Computed values

Task: estimate the DFT-PBEsol result for a (11-20)-oriented BiSnAuPd surface [P3m1] (8.6 Å film).
Answer: surface energy γ 0.80 J/m^2